SrCuO2 [Cmcm], (001) surface, 7.8 Å film by PET-MAD-S 1.6 (machine-learned potential) -> surface formation energy 0.99 J m⁻²
CuPtZr2(110) surface [P4/mmm], slab thickness = 9.4 Å by PET-OMAD-S (machine-learned potential) -> surface formation energy 1.50 J m⁻²
B2 CsH(110) surface, slab thickness = 16.3 Å by PBE -> surface formation energy 0.15 J m⁻²
MnGaSn [P4/nmm], (100) surface, 4.0 Å film by LDA -> surface formation energy 1.33 J m⁻²
In3As2Sb [P3m1], (11-20) surface, 8.8 Å film by PBEsol -> surface formation energy 0.45 J m⁻²
K3AuGe4 [Pmmn], (100) surface, 16.4 Å film by PET-OMAD-S (machine-learned potential) -> surface formation energy 0.30 J m⁻²
Mg2O3Zn(010) surface [Immm], slab thickness = 8.6 Å by rigid-ion Morse (force field) -> surface formation energy 1.07 J m⁻²
AuHf2(001) surface [I4/mmm], slab thickness = 11.5 Å by PBEsol -> surface formation energy 2.92 J m⁻²
BTi(010) surface [Pnma], slab thickness = 6.1 Å by PET-MAD-S 1.6 (machine-learned potential) -> surface formation energy 3.32 J m⁻²
AlO4Ta(001) surface [P2/c], slab thickness = 4.9 Å by LDA (remark: doubtful: it includes the strain energy of another functional's geometry) -> surface formation energy 1.69 J m⁻²
AlBP2(11-20) surface [P3m1], slab thickness = 10.5 Å by PET-OMAD-S (machine-learned potential) -> surface formation energy 0.70 J m⁻²
AsLi3(110) surface [Fm-3m], slab thickness = 6.5 Å by LDA (remark: doubtful: it includes the strain energy of another functional's geometry) -> surface formation energy 0.82 J m⁻²
MgZnO2 [Pmn21], (100) surface, 6.5 Å film by rigid-ion Morse (force field) -> surface formation energy 1.27 J m⁻²
AlB2-type B2Mo(11-20) surface, slab thickness = 10.6 Å by r2SCAN+SOC (remark: doubtful: it includes the strain energy of another functional's geometry) -> surface formation energy 2.23 J m⁻²
In [Fm-3m], (110) surface, 11.8 Å film by PBE -> surface formation energy 0.40 J m⁻²; vs measured: In (I4/mmm): mean surface energy 0.63 J/m² (generally measured just below melting point)
SSn(010) surface [Pnma], slab thickness = 8.0 Å by revTPSS (remark: doubtful: it includes the strain energy of another functional's geometry) -> surface formation energy 0.38 J m⁻²
GaAl2P3 [I-4m2], (100) surface, 3.9 Å film by LDA (remark: doubtful: it includes the strain energy of another functional's geometry) -> surface formation energy 0.90 J m⁻²
GeIrPtSi(010) surface [Pmc21], slab thickness = 6.1 Å by r2SCAN+SOC (remark: doubtful: it includes the strain energy of another functional's geometry) -> surface formation energy 2.04 J m⁻²
FeSb2 [Pnnm], (010) surface, 16.1 Å film by r2SCAN (remark: doubtful) -> surface formation energy 1.10 J m⁻²
Al4Co(001) surface [I4/m], slab thickness = 3.8 Å by PET-OMat-S (machine-learned potential) -> surface formation energy 0.87 J m⁻²
HfN2Ti(010) surface [Pmmn], slab thickness = 8.8 Å by rev-vdW-DF2 (remark: doubtful: it includes the strain energy of another functional's geometry) -> surface formation energy 1.91 J m⁻²
rock-salt ClLi(001) surface [Fm-3m], slab thickness = 7.7 Å by LDA (remark: doubtful: it includes the strain energy of another functional's geometry) -> surface formation energy 0.32 J m⁻²
C54 Si2Ti(001) surface [Fddd], slab thickness = 6.4 Å by PBEsol -> surface formation energy 2.14 J m⁻²
As2GaIn2N(100) surface [Imm2], slab thickness = 7.7 Å by PBEsol -> surface formation energy 0.38 J m⁻²